DFT results

revTPSS gives Nb$_2$GaC MAX phase (P6$_3$/mmc) a density of states within about 0.4 eV of the Fermi level of 0.398 states/eV per atom.
HSE06 gives Sc8AlInSe2S4 (C2/m) a density of states within about 0.4 eV of the Fermi level of 0.344 states/eV per atom and an energy of mixing from Sc4InSeS2 and Sc4AlSeS2 in the P2/m structure of 2.455 meV/atom.
optPBE-vdW predicts that the $\mathrm{V_{Ir}}^{0}$ defect (5-fold site) in LaIr$_2$GeP (P4/nmm) (30-atom simulation cell) has a density of states within about 0.4 eV of the Fermi level of 0.561 states/eV per atom.
HSE06 gives the $\mathrm{Hg_{Al}}$ defect in ZrAgAl (P6$_3$/mmc) (1 out of 12) a density of states within about 0.4 eV of the Fermi level of 0.567 states/eV per atom.
WC predicts that the $\mathrm{Pb_{Sn}}$ defect in C15b MgCu$_4$Sn (1 out of 4) has a density of states within about 0.4 eV of the Fermi level of 0.211 states/eV per atom.
HSE06 predicts that Zr substituting for Ti in HfTiInN (P-3m1) (1 in 8) has a density of states within about 0.4 eV of the Fermi level of 0.331 states/eV per atom.
r2SCAN+SOC gives MoAl12 (Im-3) (remark: doubtful) a density of states within about 0.4 eV of the Fermi level of 0.299 states/eV per atom.
r2SCAN predicts that the $\mathrm{Pd_{Au}}$ defect in Ba$_2$AuCu (Pmc2$_1$) (1 out of 8) has a density of states within about 0.4 eV of the Fermi level of 0.647 states/eV per atom.
MS-B86bl predicts that Nb$_2$PtNi (I4/mmm) has a density of states within about 0.4 eV of the Fermi level of 0.717 states/eV per atom.
r2SCAN predicts that LiO$_8$ (P$\bar{1}$) has a density of states within about 0.4 eV of the Fermi level of 0.300 states/eV per atom.
LDA predicts that Ba$_3$Ga$_5$ (P6$_3$/mmc) has a density of states within about 0.4 eV of the Fermi level of 0.478 states/eV per atom.
PBEsol gives the $\mathrm{Co_{Fe}}$ defect (site 3 of 3) in Fe$_5$Ga$_3$ (Cmmm) (1 out of 20) a density of states within about 0.4 eV of the Fermi level of 0.921 states/eV per atom, a spin polarisation near the Fermi level of -58.11 %, a net spin moment of the cell of 36.56 μB and a largest spin moment on one atom of 2.284 μB.
r2SCAN gives the $\mathrm{Ga_{Al}}$ defect (site 2 of 3) in La$_2$Ag$_3$CuAl$_4$ (P$\bar{4}$m2) (25% Ga substitution) a density of states within about 0.4 eV of the Fermi level of 0.572 states/eV per atom.
HSE06 gives the $\mathrm{V_{Ga}}^{0}$ defect (3-fold site) in Ca$_3$Mg$_2$Ga$_4$ (C2/m) (27-atom simulation cell) a density of states within about 0.4 eV of the Fermi level of 0.387 states/eV per atom.
TM gives Sc$_2$Mo$_2$Cr$_7$Co (Cmm2) (dopants close together) a density of states within about 0.4 eV of the Fermi level of 1.015 states/eV per atom.
PBEsol gives Ba2NiBiO6 (I4/mmm) (remark: doubtful) a density of states within about 0.4 eV of the Fermi level of 0.715 states/eV per atom.
HSE06 predicts that Co2Al5 (P63/mmc) has a density of states within about 0.4 eV of the Fermi level of 0.144 states/eV per atom.
vdW-DF-cx predicts that a neutral Zn vacancy (site 1 of 4) in Mg3RuZn8 (P3m1) (36-atom cell) has a density of states within about 0.4 eV of the Fermi level of 0.282 states/eV per atom.
PBEsol gives the $\mathrm{Pd_{Fe}}$ defect in L12 Fe$_3$Pt (Pm$\bar{3}$m) (1 out of 24) a density of states within about 0.4 eV of the Fermi level of 1.203 states/eV per atom, a spin polarisation near the Fermi level of -29.73 % and a largest spin moment on one atom of 2.692 μB.
PBEsol predicts that the $\mathrm{V_{Al}}^{0}$ defect (11-fold site) in BaPt$_4$Al$_6$ (P$\bar{6}$m2) (33-atom simulation cell) has a density of states within about 0.4 eV of the Fermi level of 0.395 states/eV per atom.
OFR2 predicts that HfTi2N3 (P4/nmm) has a density of states within about 0.4 eV of the Fermi level of 0.394 states/eV per atom.
r2SCAN+rVV10+SOC predicts that Y$_2$CoIn$_8$ (Cmmm) has a density of states within about 0.4 eV of the Fermi level of 0.379 states/eV per atom.
HSE06 gives the $\mathrm{V_{Zr}}^{0}$ defect in Zr$_2$AlC (R$\bar{3}$m) (28-atom simulation cell) a density of states within about 0.4 eV of the Fermi level of 0.386 states/eV per atom.
OFR2 gives Ge$_3$Pb$_5$ (Fmm2) a density of states within about 0.4 eV of the Fermi level of 0.274 states/eV per atom.
PBEsol gives Al4AsP3 (Pm-3m) (remark: doubtful) a density of states within about 0.4 eV of the Fermi level of 0.356 states/eV per atom.
r2SCAN+SOC predicts that the $\mathrm{Ga_{B}}$ defect (7-fold site) in NiB$_4$ (R$\bar{3}$m) (1 out of 52) has a density of states within about 0.4 eV of the Fermi level of 0.158 states/eV per atom.
vdW-DF3-opt2 gives Ta$_3$Si$_2$ (P4/mbm) a density of states within about 0.4 eV of the Fermi level of 0.535 states/eV per atom.
PBEsol gives ordered BaSbAs$_{1.5}$P$_{0.5}$ (P1) a density of states within about 0.4 eV of the Fermi level of 0.178 states/eV per atom and an energy of mixing from BaSbAs2 and BaSbP2 in the C2/m structure of 6.376 meV/atom.
revTPSS predicts that a neutral N vacancy (site 5 of 5) in Ti5NbCN5 (P3m1) (48-atom cell) (remark: doubtful: the k-mesh, or the interpolation on it, may be too coarse) has a density of states within about 0.4 eV of the Fermi level of 0.392 states/eV per atom.
SOGGA predicts that Ga (Cmcm) has a density of states within about 0.4 eV of the Fermi level of 0.356 states/eV per atom.
PBEsol predicts that Fe substituting for Pt (site 2 of 2) in Pt3AuZn4 (P4/mmm) (1 in 12) has a density of states within about 0.4 eV of the Fermi level of 0.312 states/eV per atom, a spin polarisation near the Fermi level of -19.48 %, a net spin moment of the cell of 1.991 μB and a largest spin moment on one atom of 2.252 μB.
OFR2 gives the $\mathrm{Bi_{Ti}}$ defect in TiAu$_2$ (I4/mmm) (1 out of 9) a density of states within about 0.4 eV of the Fermi level of 0.545 states/eV per atom, a spin polarisation near the Fermi level of 37.38 %, a net spin moment of the cell of 4.271 μB and a largest spin moment on one atom of 0.514 μB.